First-principles data

According to LAK on r²SCAN geometries, GaN (P63mc) with Ge on 2.08% of the Ga sites (9.2×10²⁰ cm⁻³) (periodic array of neutral dopants, at the undoped r2SCAN lattice, no spin-orbit coupling) (remark: not checked against measurements) has a cell volume times rms matrix element of the dopant potential between conduction states separated by 0.61 Å⁻¹ and lying 1.21 eV from the band edge of 68 eV Å³. At the DFT (r2SCAN) level, crystalline InAs (F-43m) containing 6.25 Si_In impurities per hundred In sites (1.1×10²¹ cm⁻³) (periodic doping, neutral charge state, lattice vectors held at pristine r2SCAN+rVV10 values, SOC off) (remark: not checked against measurements) shows a cell volume times rms matrix element of the dopant potential between conduction states separated by 1.03 Å⁻¹ and lying 1.19 eV from the band edge of 56 eV Å³. At the DFT (r2SCAN) level, zinc-blende SiC (3C, F-43m) containing 7.6×10²⁰ Sn atoms/cm³ in place of 1.56% of the C atoms (periodically doped with neutral impurities, r2SCAN cell parameters from before doping, excluding SOC) (remark: not checked against measurements) shows a cell volume times rms matrix element of the dopant potential between conduction states separated by 1.44 Å⁻¹ and lying 0.00 eV from the band edge of 95 eV Å³. According to LAK on r²SCAN geometries, InGaZnO4:Al (R3m) at a doping concentration of 7.7×10²⁰ cm⁻³ (6.25% of Ga replaced) (Ga and Zn ordered into separate layers, periodic impurities in the neutral charge state, lattice vectors from r2SCAN before doping, SOC off) (remark: not checked against measurements) has a cell volume times rms matrix element of the dopant potential between conduction states separated by 0.60 Å⁻¹ and lying 1.09 eV from the band edge of 35 eV Å³. According to TASK on r²SCAN geometries, Hf-doped ZnO (P63mc, 6.25% of Zn sites substituted, 2.6×10²¹ cm⁻³) (periodically doped with neutral impurities, r2SCAN cell parameters from before doping, excluding SOC) (remark: not checked against measurements) has a cell volume times rms matrix element of the dopant potential between conduction states separated by 0.60 Å⁻¹ and lying 1.05 eV from the band edge of 33 eV Å³. At the HSE06 on r²SCAN geometries level, silicon (space group Fd-3m) with a substitutional carbon concentration of 1.5×10²¹ atoms/cm³ (3.12 at.%) (periodically doped with neutral impurities, r2SCAN cell parameters from before doping, excluding SOC) (remark: not checked against measurements) shows a cell volume times rms matrix element of the dopant potential between conduction states separated by 1.15 Å⁻¹ and lying 0.13 eV from the band edge of 19 eV Å³. According to HSE06 on r²SCAN geometries, crystalline InP (F-43m) containing 6.25 Sn_In impurities per hundred In sites (1.2×10²¹ cm⁻³) (periodic doping, neutral charge state, lattice vectors held at pristine r2SCAN+rVV10 values, SOC off) (remark: not checked against measurements) has a cell volume times rms matrix element of the dopant potential between conduction states separated by 1.07 Å⁻¹ and lying 0.81 eV from the band edge of 100 eV Å³. At the TASK on r²SCAN geometries level, ZnO (P63mc) with Br on 6.25% of the O sites (2.6×10²¹ cm⁻³) (periodic array of neutral dopants, at the undoped r2SCAN lattice, no spin-orbit coupling) (remark: not checked against measurements) shows a cell volume times rms matrix element of the dopant potential between conduction states separated by 0.60 Å⁻¹ and lying 1.05 eV from the band edge of 88 eV Å³. At the TASK on r²SCAN geometries level, H-doped ZnO (P63mc, 6.25% of O sites substituted, 2.6×10²¹ cm⁻³) (periodically repeated neutral impurity with 3m point symmetry, at the pure host's r2SCAN lattice constants, SOC not included) (remark: not checked against measurements; another form is close in energy, and other methods may prefer it) shows a cell volume times rms matrix element of the dopant potential between conduction states separated by 0.60 Å⁻¹ and lying 1.05 eV from the band edge of 170 eV Å³. According to HSE06 on r²SCAN geometries, crystalline InAs (F-43m) containing 6.25 Y_In impurities per hundred In sites (1.1×10²¹ cm⁻³) (periodic doping, neutral charge state, lattice vectors held at pristine r2SCAN+rVV10 values, SOC off) (remark: not checked against measurements) has a cell volume times rms matrix element of the dopant potential between conduction states separated by 1.03 Å⁻¹ and lying 1.19 eV from the band edge of 100 eV Å³. At the LAK on r²SCAN geometries level, Si3Ge (P-4m2) doped with arsenic to 7.5×10²⁰ cm⁻³ (2.08% of the silicon sites) (ordered alloy, periodic array of neutral dopants, site beside 2 Si and 2 Ge, at the undoped r2SCAN lattice, site symmetry mm2, no spin-orbit coupling) (remark: not checked against measurements; another form is close in energy, and other methods may prefer it) shows a cell volume times rms matrix element of the dopant potential between conduction states separated by 0.57 Å⁻¹ and lying 0.21 eV from the band edge of 17 eV Å³. According to DFT (r2SCAN), Ge-doped SnO2 (P42/mnm, 6.25% of Sn sites substituted, 1.7×10²¹ cm⁻³) (periodically doped with neutral impurities, r2SCAN cell parameters from before doping, excluding SOC) (remark: not checked against measurements) has a cell volume times rms matrix element of the dopant potential between conduction states separated by 0.82 Å⁻¹ and lying 1.90 eV from the band edge of 9 eV Å³. According to LAK on r²SCAN+rVV10 geometries, 2H-stacked MoSe2 (P63/mmc) in which bromine substitutes for 1.56% of the selenium atoms (impurity density 5.0×10²⁰ cm⁻³) (bulk layered host at its undoped r2SCAN+rVV10 lattice constants, regularly spaced neutral dopants, without spin-orbit effects) (remark: not checked against measurements) has a cell volume times rms matrix element of the dopant potential between conduction states separated by 1.10 Å⁻¹ and lying 0.02 eV from the band edge of 49 eV Å³. At the LAK on r²SCAN geometries level, InAs (F-43m) with Tl on 6.25% of the In sites (1.1×10²¹ cm⁻³) (periodic array of neutral dopants, at the undoped r2SCAN+rVV10 lattice, no spin-orbit coupling) (remark: not checked against measurements) shows a cell volume times rms matrix element of the dopant potential between conduction states separated by 1.03 Å⁻¹ and lying 1.19 eV from the band edge of 72 eV Å³. According to TASK on r²SCAN geometries, InGaZnO4:Ti (R3m) at a doping concentration of 4.9×10²⁰ cm⁻³ (4% of Ga replaced) (Ga and Zn ordered into separate layers, periodic impurities in the neutral charge state, lattice vectors from r2SCAN before doping, SOC off) (remark: not checked against measurements) has a cell volume times rms matrix element of the dopant potential between conduction states separated by 0.50 Å⁻¹ and lying 0.80 eV from the band edge of 39 eV Å³. At the HSE06 on r²SCAN geometries level, silicon (space group Fd-3m) with a substitutional arsenic concentration of 1.5×10²¹ atoms/cm³ (3.12 at.%) (periodically doped with neutral impurities, r2SCAN cell parameters from before doping, excluding SOC) (remark: not checked against measurements) shows a cell volume times rms matrix element of the dopant potential between conduction states separated by 1.15 Å⁻¹ and lying 0.13 eV from the band edge of 38 eV Å³. According to HSE06 on r²SCAN geometries, SiGe (F-43m) with Sn replacing 3.12% of the Si atoms (7.3×10²⁰ cm⁻³) (neutral dopants arranged periodically in an ordered alloy, fixed undoped r2SCAN cell, without spin-orbit interaction) (remark: not checked against measurements) has a cell volume times rms matrix element of the dopant potential between conduction states separated by 0.57 Å⁻¹ and lying 0.04 eV from the band edge of 18 eV Å³. According to LAK on r²SCAN geometries, the P6₃mc phase of ZnO with 1.39% of its zinc atoms replaced by zirconium (5.9×10²⁰ cm⁻³) (periodically doped with neutral impurities, r2SCAN cell parameters from before doping, excluding SOC) (remark: not checked against measurements) has a cell volume times rms matrix element of the dopant potential between conduction states separated by 0.40 Å⁻¹ and lying 0.54 eV from the band edge of 74 eV Å³. According to DFT (r2SCAN), B-doped ZnO (P63mc, 2.78% of Zn sites substituted, 1.2×10²¹ cm⁻³) (periodically doped with neutral impurities, r2SCAN cell parameters from before doping, excluding SOC) (remark: not checked against measurements) has a cell volume times rms matrix element of the dopant potential between conduction states separated by 0.60 Å⁻¹ and lying 1.05 eV from the band edge of 45 eV Å³. According to HSE06 on r²SCAN geometries, GaAs (F-43m) with Te replacing 3.12% of the As atoms (6.9×10²⁰ cm⁻³) (periodically doped with neutral impurities, r2SCAN cell parameters from before doping, excluding SOC) (remark: not checked against measurements) has a cell volume times rms matrix element of the dopant potential between conduction states separated by 0.96 Å⁻¹ and lying 0.42 eV from the band edge of 38 eV Å³. At the TASK on r²SCAN geometries level, In-doped ZnO (P63mc, 6.25% of Zn sites substituted, 2.6×10²¹ cm⁻³) (periodically doped with neutral impurities, r2SCAN cell parameters from before doping, excluding SOC) (remark: not checked against measurements) shows a cell volume times rms matrix element of the dopant potential between conduction states separated by 0.60 Å⁻¹ and lying 1.05 eV from the band edge of 110 eV Å³. According to DFT (r2SCAN), R3m-phase InGaZnO4 doped on the Ga site at Lu/(Lu + Ga) = 25 at.% (3.1×10²¹ Lu atoms/cm³) (Ga and Zn ordered into separate layers, periodic impurities in the neutral charge state, lattice vectors from r2SCAN before doping, SOC off) (remark: not checked against measurements) has a cell volume times rms matrix element of the dopant potential between conduction states separated by 1.12 Å⁻¹ and lying 2.69 eV from the band edge of 67 eV Å³. According to TASK on r²SCAN geometries, InGaZnO4:H (R3m) at a doping concentration of 7.7×10²⁰ cm⁻³ (1.56% of O replaced) (crystal with Ga and Zn in separate layers, periodic array of neutral dopants, site beside 1 Ga and 3 Zn, at the undoped r2SCAN lattice, no spin-orbit coupling) (remark: not checked against measurements) has a cell volume times rms matrix element of the dopant potential between conduction states separated by 0.60 Å⁻¹ and lying 1.09 eV from the band edge of 110 eV Å³. According to HSE06 on r²SCAN geometries, 4H-SiC (P63mc) with Sn on 2.78% of the Si sites (1.3×10²¹ cm⁻³) (periodic array of neutral dopants, site beside 4 C (hexagonal), at the undoped r2SCAN lattice, site symmetry 3m, no spin-orbit coupling) (remark: not checked against measurements; another form is close in energy, and other methods may prefer it) has a cell volume times rms matrix element of the dopant potential between conduction states separated by 0.79 Å⁻¹ and lying 0.40 eV from the band edge of 9 eV Å³. According to DFT (r2SCAN), Ge (Fd-3m) with As on 3.12% of the Ge sites (1.4×10²¹ cm⁻³) (periodic array of neutral dopants, at the undoped r2SCAN lattice, no spin-orbit coupling, conduction band edge taken at L) (remark: not checked against measurements) has a cell volume times rms matrix element of the dopant potential between conduction states separated by 1.11 Å⁻¹ and lying 0.03 eV from the band edge of 60 eV Å³. At the HSE06 on r²SCAN geometries level, 4H-SiC (P63mc) with Sn on 2.08% of the C sites (1.0×10²¹ cm⁻³) (periodic array of neutral dopants, site beside 4 Si (hexagonal), at the undoped r2SCAN lattice, site symmetry 3m, no spin-orbit coupling) (remark: not checked against measurements; another form is close in energy, and other methods may prefer it) shows a cell volume times rms matrix element of the dopant potential between conduction states separated by 1.18 Å⁻¹ and lying 0.00 eV from the band edge of 55 eV Å³. According to LAK on r²SCAN geometries, β-Ga2O3 (C2/m) with In on 4.17% of the Ga sites (1.6×10²¹ cm⁻³) (periodic array of neutral dopants, site beside 6 O, at the undoped r2SCAN lattice, site symmetry m, no spin-orbit coupling) (remark: not checked against measurements) has a cell volume times rms matrix element of the dopant potential between conduction states separated by 0.67 Å⁻¹ and lying 1.21 eV from the band edge of 3 eV Å³. At the DFT (r2SCAN) level, crystalline InAs (F-43m) containing 6.25 Ge_In impurities per hundred In sites (1.1×10²¹ cm⁻³) (periodic doping, neutral charge state, lattice vectors held at pristine r2SCAN+rVV10 values, SOC off) (remark: not checked against measurements; the doped cell's gap is inverted) shows a cell volume times rms matrix element of the dopant potential between conduction states separated by 1.03 Å⁻¹ and lying 1.19 eV from the band edge of 120 eV Å³. According to TASK on r²SCAN geometries, GaN (P63mc) with O on 2.08% of the N sites (9.2×10²⁰ cm⁻³) (periodic array of neutral dopants, at the undoped r2SCAN lattice, no spin-orbit coupling) (remark: not checked against measurements) has a cell volume times rms matrix element of the dopant potential between conduction states separated by 0.61 Å⁻¹ and lying 1.21 eV from the band edge of 110 eV Å³. According to HSE06 on r²SCAN geometries, R3m-phase InGaZnO4 doped on the In site at Sc/(Sc + In) = 25 at.% (3.1×10²¹ Sc atoms/cm³) (Ga and Zn ordered into separate layers, periodic impurities in the neutral charge state, lattice vectors from r2SCAN before doping, SOC off) (remark: not checked against measurements) has a cell volume times rms matrix element of the dopant potential between conduction states separated by 1.12 Å⁻¹ and lying 2.69 eV from the band edge of 5 eV Å³. According to DFT (r2SCAN), SiC (polytype 3C, space group F-43m, dopant Ge, C-site dopant occupancy 3.7%, concentration 1.8×10²¹ cm⁻³) (periodically doped with neutral impurities, r2SCAN cell parameters from before doping, excluding SOC) (remark: not checked against measurements) has a cell volume times rms matrix element of the dopant potential between conduction states separated by 0.96 Å⁻¹ and lying 0.89 eV from the band edge of 57 eV Å³. At the DFT (r2SCAN) level, beta-Ga2O3 (C2/m) containing 1.6×10²¹ cerium atoms per cubic centimeter in place of 4.17% of its gallium atoms (dopants: neutral and periodic, site neighbors: 6 O, lattice: undoped r2SCAN, site symmetry: m, SOC: off) (remark: not checked against measurements; dopant states pin the Fermi level, so the carrier count is an estimate) shows a cell volume times rms matrix element of the dopant potential between conduction states separated by 0.67 Å⁻¹ and lying 1.21 eV from the band edge of 39 eV Å³.